Calculations on orthorhombic Ta2WTiC4 (Amm2) with PET-OMat-S (machine-learned potential) yield an energy of formation of -0.21 eV/atom.
In experiments on ThOF2 (phase not stated), the formation enthalpy is -1665.2 kJ/mol (298 K). With SevenNet-0+D3(BJ) (machine-learned potential), we obtain for ThOF2 (Pmmn) an energy of formation of -3.95 eV/atom.